First-principles data

Task: estimate the r2SCAN+D3(BJ)-ATM+SOC result for Sn3S5Se (space group P31m, #157) (remark: doubtful: it includes the strain energy of another functional's geometry).
Answer: formation energy per atom -0.55 eV/atom

Task: estimate the PBEsol result for PtLaGe2 (space group Cmcm, #63).
Answer: formation energy per atom -0.98 eV/atom

Task: estimate the r2SCAN+D3(BJ) result for Ni3GeTe2 (space group P6_3/mmc, #194).
Answer: formation energy per atom -0.25 eV/atom

Task: estimate the rev-vdW-DF2 result for Ni8Pt2FeMn (space group C2/m, #12) (remark: doubtful: it includes the strain energy of another functional's geometry).
Answer: formation energy per atom -0.10 eV/atom

Task: estimate the rev-vdW-DF2 result for SnGe3Se4S4 (space group P1, #1).
Answer: formation energy per atom -0.31 eV/atom

Q: What does rVV10 give for an ultrathin sheet of Ta2PtS4Se2 (space group C2/m, #12) (1L)?
A: The formation energy per atom is -0.76 eV/atom.

Q: What does r2SCAN+SOC give for ordered AlAs0.4Sb0.6 (space group R3m, #160) (remark: doubtful: it includes the strain energy of another functional's geometry)?
A: The formation energy per atom is -0.37 eV/atom.

Q: What does PBEsol give for V2MoSi2 (space group P4/mbm)?
A: The formation energy per atom is -0.49 eV/atom.

Task: estimate the SevenNet-l3i5+D3(BJ) (machine-learned potential) result for Sr6TiO8 (space group Fm-3m).
Answer: formation energy per atom -2.91 eV/atom

Task: estimate the r2SCAN+rVV10 result for Ni2YLaGe4 (space group Amm2, #38) (remark: doubtful: it includes the strain energy of another functional's geometry).
Answer: formation energy per atom -0.80 eV/atom

Task: estimate the HSE06 result for Cu5PtSc6 (space group Cmmm, #65) (remark: doubtful: it includes the strain energy of another functional's geometry).
Answer: formation energy per atom -0.49 eV/atom

Q: What does HSE06+D3(BJ) give for Hf3TiSe8 (space group P-3m1) (remark: doubtful: it includes the strain energy of another functional's geometry)?
A: The formation energy per atom is -1.45 eV/atom.

Q: What does MACE-MPA-0 (machine-learned potential) give for Ga4Ni3CoIr4Fe2Hf2 (space group Fmm2, #42)?
A: The formation energy per atom is -0.45 eV/atom.

Task: estimate the PET-OMat-S (machine-learned potential) result for Ba4Zn3Al (space group Pmm2).
Answer: formation energy per atom -0.16 eV/atom

Task: estimate the vdW-DF3-opt2 result for Zn7S3Te4 (space group Imm2, #44) (remark: doubtful: it includes the strain energy of another functional's geometry).
Answer: formation energy per atom -0.56 eV/atom

Task: estimate the r2SCAN result for Cu5Ag4 (space group P3m1, #156).
Answer: formation energy per atom 0.12 eV/atom

Task: estimate the r2SCAN result for GaPt2Mg (space group P6_3/mmc, #194).
Answer: formation energy per atom -0.76 eV/atom

Task: estimate the SevenNet-l3i5 (machine-learned potential) result for CoAc4Cl5 (space group Immm, #71).
Answer: formation energy per atom -1.76 eV/atom

Q: What does PET-MAD-S 1.6 (machine-learned potential) give for Sn3Au2Ag2Pd5 (space group Imm2, #44)?
A: The formation energy per atom is -0.29 eV/atom.

Task: estimate the r2SCAN result for CuBO2 (space group I-42d, #122).
Answer: formation energy per atom -1.60 eV/atom

Task: estimate the BLYP result for Au3ScO6 (space group P-1, #2) (remark: doubtful: it includes the strain energy of another functional's geometry).
Answer: formation energy per atom -1.05 eV/atom

Q: What does PBEsol give for V3SeS3 (space group Cm, #8)?
A: The formation energy per atom is -1.04 eV/atom.

Task: estimate the MACE-MPA-0 (machine-learned potential) result for Sc2SbBi (space group Pbcm, #57).
Answer: formation energy per atom -0.80 eV/atom

Task: estimate the HSE06 result for RbKCd2As2 (space group P-3m1).
Answer: formation energy per atom -0.47 eV/atom